ωB97M-V//r2SCAN+rVV10 predicts that the reaction Hf(NMe2)4 → HfC8H24N4(H)* (in which the surface's O-H bond parts, with what it took from the surface in brackets; Hf(NMe2)4 = tetrakis(dimethylamido)hafnium) at a full inhibitor layer of butanoic acid (bound by nPrCOOH + OH* → C4H7O2* + H2O; 5.0 per nm²), less one molecule per cell, on a-HfO₂ slab with 6.7 surface OH per nm² (simulation cell cross-section 1.19 nm²) (remark: not checked against measurements; a product has no bond to the surface, and might desorb; one patch of a glass that a learned potential made) has a reaction energy (from the separated reactants to the adsorbed products) of -0.20 eV.